Calculated properties

Q: What does ωB97M-V//r2SCAN+rVV10 with a CCSD(T) cluster correction give for the reaction O-SiH(NMe2)2* + H2O → O-SiH(NMe2)(OH)* + HNMe2 (co-reactant's ligand exchange; following O-H* + SiH(NMe2)3 → O-SiH(NMe2)2* + HNMe2; the grafted Si is bonded to one O of the surface) on alpha-cristobalite SiO2 (101) surface, single silanol coverage 4.9 /nm² (1.63 nm² cell) (remark: r2SCAN+rVV10 missed its lab check on barriers; a higher saddle may lie on the way)?
A: The activation energy with respect to the adsorbed reactant is 0.97 eV and the apparent activation energy (TS relative to the separated reactants) is 0.26 eV.

Task: estimate the HSE06-D3(BJ)//r2SCAN+rVV10 result for the reaction Mo(C6H6)2 → Mo(C6H6)* + C6H6 on amorphous HfO2 surface with an OH density of 6.7 nm⁻² (1.19 nm² cell) (remark: r2SCAN+rVV10 missed its lab check on barriers; a lower path may exist; one patch of a glass that a learned potential made; the saddle covers only part of the step; the saddle may be that of another motion).
Answer: energy barrier with respect to the adsorbed state 1.82 eV

Task: estimate the HSE06-D3(BJ)//r2SCAN+rVV10 result for the reaction Ge-H* + SiMe3(NMe2) → Ge-NMe2* + SiHMe3 (ligand's swap with surface hydrogen) on Ge(100)-(2×1), with one H on each dimer atom (1.28 nm² cell) (remark: not checked against measurements).
Answer: activation energy with respect to the adsorbed reactant 1.56 eV, apparent activation energy (TS relative to the separated reactants) 1.00 eV, ΔE‡_rev (adsorbed products) 1.08 eV and max(Ej − Ei) over all states i and later states j of the reaction path, including the desorbed state 1.56 eV

Q: What does HSE06-D3(BJ)//r2SCAN+rVV10 with a ωB97M-V cluster correction give for the reaction Cl* + H* → HCl(g) (recombinative desorption; both atoms leave one Si atom) with both atoms from the first of two neighbouring top atoms that aren't dimerised (SiH-Cl and SiH-H) on 2×1-reconstructed Ge(001) with a single atomic layer of Si at the surface, otherwise H-saturated (2.56 nm² cell) (remark: r2SCAN+rVV10 missed its lab check on barriers)?
A: The barrier height is 2.90 eV and the ΔE‡_rev (adsorbed products) is 0.52 eV.

Q: What does HSE06-D3(BJ)//r2SCAN+rVV10 with a ωB97M-V cluster correction give for the etch step (*Si)SiBr3 → *SiBr + SiBr2(g) (SiBr2 leaving; once the site has reacted with 2 HBr) on Si(100)(2×1) with two H atoms per dimer (one on each Si) (1.18 nm² cell) (remark: r2SCAN+rVV10 missed its lab check on barriers; the saddle may be that of another motion)?
A: The ΔE‡ is 1.25 eV and the max(E_later − E_earlier) over all pairs of states on the reaction pathway, desorption included is 1.68 eV.

Task: estimate the r2SCAN+rVV10 result for the reaction Et2S2 → C2H5S* + C2H5S* (Et2S2 = diethyl disulfide) on bare Cu(111) (0.88 nm² cell) (remark: this method missed its lab check on barriers; crowded by its periodic images).
Answer: energy barrier with respect to the adsorbed state 0.13 eV and apparent barrier (transition state vs. separated reactants) -1.31 eV

Q: What does HSE06-D3(BJ)//r2SCAN+rVV10 give for the reaction GaH(g) + NH2* → NH(GaH2)* (insertion in a surface bond) at a surface In atom on otherwise H-covered InN(0001) (H on three top atoms in four, a neighbouring In bears H, 1.30 nm² cell) (remark: not checked against measurements; a lower path may exist; the surface rearranged as it relaxed)?
A: The activation energy with respect to the adsorbed reactant is 2.79 eV, the apparent activation energy (TS relative to the separated reactants) is -0.22 eV and the ΔE‡_rev is 1.55 eV.

Q: What does rev-vdW-DF2//r2SCAN+rVV10 give for the etch step *MoO2 + *O → MoO3(g) (the Mo is an adatom, and takes O from the terrace) on Mo(110) with 0.9 O/nm² on the terrace (1.12 nm² cell) (remark: not checked against measurements; its electronic state is in doubt)?
A: The activation energy barrier is 1.02 eV, the reverse reaction barrier with an intermediate as the initial state is 0.60 eV and the largest cumulative energy rise from any state to a later one on the reaction and desorption pathway is 6.92 eV.

Q: What does optB88-vdW//r2SCAN+rVV10 give for the reaction Ru(PhEt)(Et-chd·H)* + H2 → Ru(Et-chd·H)(H2)* + PhEt on Cu2O(100) with 5.6 bridging OH per nm² (a model of copper's native oxide), carrying the product of O-H* + Ru(PhEt)(Et-chd) → O-Ru(PhEt)(Et-chd·H)* (1.43 nm² cell) (remark: not checked against measurements; a lower path may exist; from a constrained structure, not a true saddle)?
A: The energy barrier with respect to the adsorbed state is 0.78 eV and the apparent barrier (transition state vs. separated reactants) is 0.65 eV.

Task: estimate the r2SCAN+rVV10 result for the reaction HfCl4 → HfCl3* + Cl* (dissociative adsorption) on bare bixbyite In2O3(111) (1.78 nm² cell) (remark: this method missed its lab check on barriers; a lower path may exist; other bonds change too).
Answer: activation energy from the start of the reaction path 0.24 eV, apparent activation energy (TS relative to the separated reactants) -2.61 eV and ΔE‡_rev 0.21 eV

Task: estimate the RPBE//r2SCAN+rVV10 result for the reaction aniline → NHPh* + H* (by N-H scission, with the H going to the surface's O) on 0.25 ML O(hcp)/Ru(0001) in the (2×2) phase (1.01 nm² cell) (remark: r2SCAN+rVV10 missed its lab check on barriers; the saddle may be that of another motion).
Answer: energy barrier with respect to the adsorbed state 1.14 eV and apparent barrier (transition state vs. separated reactants) 0.84 eV

Q: What does rev-vdW-DF2//r2SCAN+rVV10 give for the reaction MoF6 → MoF5* + F* (with one of the surface's OH pulled off it and onto the Mo, so that the unit has no bond to the surface) on amorphous MoO3 slab with a surface OH density of 4.1 per nm², modeling the native oxide on molybdenum (1.46 nm² cell) (remark: r2SCAN+rVV10 missed its lab check on barriers; from a constrained structure, not a true saddle; one patch of a glass that a learned potential made)?
A: The energy barrier with respect to the adsorbed state is 0.23 eV and the apparent barrier (transition state vs. separated reactants) is 0.07 eV.

Task: estimate the optB88-vdW//r2SCAN+rVV10 result for the reaction Hhfac → hfac* + H* (by O-H scission, with the H going to the surface's N; Hhfac = hexafluoroacetylacetone (enol)) on bare TiN(100) (1.16 nm² cell) (remark: r2SCAN+rVV10 missed its lab check on barriers).
Answer: energy barrier with respect to the adsorbed state 0.76 eV and apparent barrier (transition state vs. separated reactants) -2.27 eV

Task: estimate the ωB97M-V//r2SCAN+rVV10 result for the reaction O-H* + ZrCp(NMe2)3 → O-Zr(NMe2)3* + CpH (first ligand exchange) on hydroxylated monoclinic ZrO2(-111) surface with a bridging OH density of 4.5 nm⁻² (1.33 nm² cell) (remark: r2SCAN+rVV10 missed its lab check on barriers; a higher saddle may lie on the way; the saddle covers only a later part of the step).
Answer: activation energy from the start of the reaction path 0.44 eV, apparent activation energy (TS relative to the separated reactants) -2.23 eV, ΔE‡_rev (adsorbed products) 0.97 eV and max(Ej − Ei) over all states i and later states j of the reaction path, including the desorbed state 0.77 eV

Q: What does rev-vdW-DF2//r2SCAN+rVV10 give for the reaction Be (adatom) + In (top layer) → Be (top layer) + In (adatom) (an adatom's exchange into the top layer) on clean InN (11-20) (1.40 nm² cell) (remark: not checked against measurements)?
A: The barrier height is 0.37 eV, the ΔE‡_rev (referenced to an intermediate) is 2.76 eV and the effective energy barrier (largest climb from any state to any later state on the path) is 0.43 eV.

Q: What does RPBE//r2SCAN+rVV10 give for the reaction Ru(dmbd)(CO)3 → Ru(dmbd)(CO)2* + CO* (Ru(dmbd)(CO)3 = tricarbonyl(2,3-dimethylbutadiene)ruthenium) on clean Pt(111) (1.07 nm² cell) (remark: r2SCAN+rVV10 missed its lab check on barriers; its electronic state is in doubt; the adsorbed molecule has a nearly broken bond)?
A: The energy barrier with respect to the adsorbed state is 0.16 eV.

Q: What does HSE06-D3(BJ)//r2SCAN+rVV10 give for the etch step (*N)SiF3 + H2O(g) + H2O(g) → *NH + H2O(g) + SiF3(OH)(g) (H2O breaking the last Si-N back bond, with a second H2O as the proton's relay; once the site has reacted with 2 HF; the site also has a dative bond) on β-Si3N4(0001) passivated by 6.0 NH2 and 6.0 NH per nm² (1.50 nm² cell) (remark: r2SCAN+rVV10 missed its lab check on barriers; a higher saddle may lie on the way; other bonds change too; the reference surface relaxed to a lower form)?
A: The reaction barrier with respect to the adsorbed reactant is 1.15 eV and the energy of the transition state relative to the isolated reactants is 0.05 eV.

Task: estimate the rev-vdW-DF2//r2SCAN+rVV10 result for the reaction SiH4(g) → SiH3* + H* (dissociative adsorption; SiH3 goes to the P atom and H to the In atom) at two bonded surface atoms (bare In and bare P) on clean InP(110) (1.47 nm² cell) (remark: r2SCAN+rVV10 missed its lab check on barriers).
Answer: ΔE‡ relative to the adsorbed reactants 1.21 eV, ΔE‡ relative to separated reactants 0.88 eV, barrier ΔE‡ to the back reaction 1.52 eV and overall Ea (max. rise from any state to a later state) 1.21 eV

Task: estimate the r2SCAN+rVV10 result for the reaction CH3* → CH2* + H* (decomposition of an adsorbed fragment; the group's H moves to a surface N atom that is three or more bonds from its site, and its C atom bonds to a surface Ga atom that is two bonds from its site) at two bonded surface atoms (Ga-CH3 and N-H) on otherwise clean GaN(11-20) (1.14 nm² cell) (remark: this method missed its lab check on barriers; a structure isn't fully relaxed).
Answer: barrier height 2.26 eV and ΔE‡_rev 0.68 eV

Task: estimate the rev-vdW-DF2//r2SCAN+rVV10 result for the reaction BuSH → C4H9S* + H* (by C-H scission; BuSH = butanethiol) on bare C54-TiSi2(001) (1.57 nm² cell) (remark: r2SCAN+rVV10 missed its lab check on barriers; other bonds change too; the slab has a lower form).
Answer: energy barrier with respect to the adsorbed state 1.02 eV and apparent barrier (transition state vs. separated reactants) -0.36 eV

Q: What does r2SCAN+rVV10 give for the etch step *TiF + HF(g) → *TiF-F + H (on 1 O) (HF splitting its H-F bond; once the site has reacted with 1 HF) on bare tetragonal SrTiO3(001), TiO2-ended (1.21 nm² cell) (remark: not checked against measurements; a barrierless path may exist; a higher saddle may lie on the way; a lower path may exist; a surface atom is also pulled from its site)?
A: The reaction barrier with respect to the adsorbed reactant is 1.05 eV, the energy of the transition state relative to the isolated reactants is 0.02 eV and the activation barrier in the reverse direction is 0.82 eV.

Task: estimate the HSE06-D3(BJ)//r2SCAN+rVV10 result for the reaction Ru(tmm)(CO)2* + H2 → RuH(CO)2(tmm·H)* (and then RuC6H8O2 leaves to the gas) on AlN(0001), with NH2 on three in four of the top Al atoms and NH3 on the rest, carrying the product of Ru(tmm)(CO)3 → Ru(tmm)(CO)2* + CO (1.00 nm² cell) (remark: not checked against measurements; the polar slab has an unscreened field; the precursor's own reaction is doubtful; the saddle may be that of another motion).
Answer: energy barrier with respect to the adsorbed state 0.83 eV and apparent barrier (transition state vs. separated reactants) 0.74 eV

Q: What does rev-vdW-DF2//r2SCAN+rVV10 give for the reaction N-H* + AsH3 → N-AsH2* + H2 on amorphous Si2N2O (1.7 NH2/nm², 3.4 OH/nm², 3.4 NH/nm²) (1.18 nm² cell) (remark: r2SCAN+rVV10 missed its lab check on barriers; its edge-sharing tetrahedra may be unusually reactive; one patch of a glass that a learned potential made; the slab has a lower form)?
A: The energy barrier with respect to the adsorbed state is 2.03 eV and the apparent barrier (transition state vs. separated reactants) is 1.77 eV.

Task: estimate the ωB97M-V//r2SCAN+rVV10 result for the etch step CH3F(g) → CH3 (on 1 O) + F (on 1 In and 1 Zn) (CH3F breaking its C-F bond) on bare amorphous InGaZnO4 surface (1.16 nm² cell) (remark: not checked against measurements; one patch of a glass that a learned potential made).
Answer: reaction barrier with respect to the adsorbed reactant 1.90 eV, energy of the transition state relative to the isolated reactants 1.08 eV and activation barrier in the reverse direction 1.57 eV